First-principles data

gas-phase ion-pair formation e⁻ + Si(O)MeCl → SiOCl⁻ + CH3⁺ + e⁻ | ωB97M-V//ωB97X-D3(BJ) (remark: not checked against measurements) | thermochemical threshold at 0 K: 10.22 eV
wurtzite AlN alloyed with Zn and Ti at 16.7% and 16.7% of the cation sites, respectively, (0001) growth plane, 0% biaxial strain, disorder represented by a single quasi-random Al32Zn8Ti8N48 supercell | r2SCAN+rVV10 | effective coordination number of aluminum: 3.9 | average bond length of Al: 1.890 Å | effective coordination number of zinc: 3.9 | average bond length of Zn: 2.023 Å | effective coordination number of titanium: 3.9 | average bond length of Ti: 1.920 Å
rutile TiO2 with 1 Ti replaced by Al and 1 by Ta in a supercell of 8 formula units, lowest-energy config. found, (001) film, ε_biaxial = 0%, SG Cm | r2SCAN+rVV10 (remark: not checked against measurements) | average Ti bond length: 1.950 Å | minimum Ti bond distance d_min: 1.829 Å | Ti effective coordination number: 5.8 | maximum Ti displacement from the ideal position: 0.16 Å | average Al bond length: 1.919 Å | minimum Al bond distance d_min: 1.889 Å
dicobalt hexacarbonyl tert-butylacetylene adsorbed on bare α-quartz SiO2(0001), closed by siloxane bridges, associative (non-dissociative) adsorption at 0.70 nm⁻² | r2SCAN+rVV10 (remark: not checked against measurements) | E_slab+ads − E_slab − E_ads,free: -0.72 eV
free-standing (101) slab of polar orthorhombic (Pca21) HfO2 with 12 cation layers, polar c axis, 36 Å² surface cell with 3 H2O adsorbed per face and 1 H⁺ moved from the P+ face to the P− face | LDA on r2SCAN+rVV10 geometries (remark: not checked against measurements; some molecules are loosely bound and turn easily; sensitive to the arrangement of H) | difference in vacuum energy level, positively poled face minus negatively poled face: 0.98 eV
copper dialuminide in I4/mcm, tetragonal, freestanding nanowire (growth direction [001], diameter 0.65 nm), 11 atoms per unit cell, composition Al7Cu4 | PBEsol on rescaled r2SCAN geometries (remark: this method missed its lab check on elements' work functions; partly reconstructed from the ideal cut) | workfunction ϕ: 4.04 eV
the aqueous cleavage of the Si-Si bond of SiH3-SiH3 (a cluster model of silicon) by HF, 3 further explicit waters, etchant at 1 mol/L, associative path | r2SCAN-D4/SMD//B3LYP-D4 (remark: this method missed its lab check; the change with temperature is unreliable) | decadic logarithm of the Eyring–Polanyi rate per bond in s⁻¹ at 80 °C with etchant at 1 mol dm⁻³: -3.8
the gas-phase ion-pair formation e⁻ + Ni(MeCp)(allyl) → Ni(MeCp)⁺ + allyl⁻ + e⁻ | ωB97M-V//ωB97X-D3(BJ) (remark: not checked against measurements; the double hybrid and the other functionals disagree; a ground state's spin is unsure) | thermochemical threshold at 0 K: 9.13 eV
the gas-phase reaction GeH3(NiPr2) → GeH3(NHiPr) + propene | r2SCAN-D4//PBE0-D3(BJ) (remark: not checked against measurements) | molar enthalpy of reaction, Δ_rH_m, at 298 K: 60.8 kJ/mol
β-Si3N4(0001) with 6.0 F and 6.0 NH per nm², etch step (*N)SiF3 + CHF3(g) → *N(CHF2) + SiF4(g) (CHF3 breaking the last Si-N back bond; once the site has reacted with 2 HF), 1.50 nm² cell | HSE06-D3(BJ)//r2SCAN+rVV10 (remark: r2SCAN+rVV10 missed its lab check on barriers; a lower path may exist) | ΔE‡ relative to the adsorbed state: 3.60 eV | transition state energy with respect to the separated reactants: 3.32 eV | backward barrier from the adsorbed product state: 3.86 eV | overall energy barrier, desorption included (largest energy rise from any state to any later state): 3.60 eV
gaseous MoCl4(OH), name: tetrachloro(hydroxo)molybdenum | B2GP-PLYP-D3(BJ)//ωB97X-D3(BJ) (remark: not checked against measurements) | vertical ionization energy: 8.84 eV | adiabatic ionisation energy: 8.69 eV | VEA: 3.47 eV | adiabatic electron affinity (EA_a): 3.83 eV | vertical detachment energy of the anion: 4.01 eV
Pd5Ba2Ge4 in Cmce, orthorhombic, at the r2SCAN equilibrium geometry, lattice constants ordered c < a < b | LAK + Boltzmann transport with a constant relaxation time (remark: the same calculation in r2SCAN missed its lab check on Hall coefficients for a constant mean free path; so anisotropic that a polycrystal's value can lie far from the mean) | ordinary RH at 295 K (H ∥ a, low-field limit, negative if electron-like): -3.33 ×10⁻¹⁰ m³/C | weak-field ordinary Hall coefficient at 295 K with the magnetic field along the b axis: 7.09 ×10⁻¹⁰ m³/C | ordinary weak-field Hall coefficient at 295 K with the field along the c axis (negative for electron-like carriers): 9.10 ×10⁻¹⁰ m³/C | direction-averaged initial slope dρ_H/dB of the ordinary Hall resistivity at 295 K (negative if electron-like): 4.29 ×10⁻¹⁰ m³/C